Calculated properties

bismuth iron oxide in R3c, No. 161 / PBE+U (remark: not the ground state) / maximum site-projected spin moment 4.453 μ_B [measured: ordered moment = 3.8 μB (for Fe, approximate)]
Sn2GeSi3N8 in C2, +1.6% biaxial strain in the (001) plane, other dimensions held / DFT (PBE) / calculated band gap 1.45 eV
SnSi4C3Ge2 in R3m, No. 160 / r2SCAN+rVV10 / N(E) within ~0.2 eV of EF 0.173 states/eV per atom
FeNi in Pm-3m, No. 221 / DFT (PBEsol) / enthalpy of formation 0.11 eV/atom
bismuth oxysulphide in I4/mmm, No. 139 / HSE06@PBE / calculated Eg^dir 2.311 eV
ordered MoS1.25Se0.25Te0.5 in Cm, No. 8, -1.5% biaxial strain in the (100) plane / rev-vdW-DF2 / strain energy per atom 6.386 meV atom⁻¹ / avg. in-plane stress (+ = tension) -3.367 GPa
zinc-blende GaP in F-43m, at 4 GPa / DFT (PBE) / average electronic part of the relative permittivity 10.25 [measured: GaP (F-43m) at ambient pressure: electronic permittivity = 9.036 (300 K)]
CdMnTe2 in Cm, No. 8, +1.5% uniaxial strain along [010], other dimensions held / DFT (PBEsol) / average nearest-neighbor distance ⟨dNN⟩ 2.709 angstrom / d_min(Cd–first shell) 2.790 angstrom / longest center-to-vertex distance in the Cd coordination polyhedron 2.813 angstrom
SnSi3Ge4 in P-4m2, +1.6% uniaxial strain along [001] / GFN1-xTB (tight binding) / average volume per atom 24.3 Å³ per atom
Cd6STe5 in Cm, No. 8 / DFT (PBE) / conduction-band effective mass 0.06 m₀
Sc2GaAl2N5 in R3m, on the lattice of In2GaAl2N5 / DFT (PBEsol) / average nearest-neighbor distance ⟨dNN⟩ 1.967 angstrom / Sc-site bond length averaged over the 4 nearest neighbours 2.076 angstrom
Sc3GaN4 in P4/mmm / r2SCAN meta-GGA / average volume per atom 11.0 Å³ per atom
ordered GaTe0.5Se0.5 in R3m, No. 160, +2.25% uniaxial strain along [1-100] / revPBE+D3 / lowest zone-center optical phonon frequency (negative if imaginary) 48.91 cm-1
B3P2As in Imm2 / DFT (PBEsol) / bulk modulus B 160 GPa
vanadium(III) nitride in Fm-3m, No. 225 / DFT (PBE) / enthalpy of formation -0.93 eV/atom [measured: formation enthalpy = -52 kcal/mol, or -1.13 eV/atom (298 K)]
PdNiGeSi in P21/m, No. 11, +3% biaxial strain in the (001) plane / CHGNet 0.3.0 (machine-learned potential) / strain energy per atom 4.479 meV atom⁻¹ / avg. in-plane stress (+ = tension) 1.399 GPa